Calculations on BaCaFeNbO₆ (F4̄3m, No. 216) with PBE yield a crystallographic density D_x of 5.374 g cm⁻³, a mean nearest-neighbor separation of 2.167 Å, a cell parameter a of 8.050 Å and a mean distance between the barium site and the 12 closest atoms of 2.846 Å.
Calculations on Al₄NP₂As (R3m, No. 160) with PBE yield a crystallographic density D_x of 2.862 g cm⁻³, a mean nearest-neighbor separation of 2.222 Å, a cell parameter a of 3.749 Å, a lattice parameter c of 37.00 Å and a mean first-shell distance at the Al site of 2.299 Å.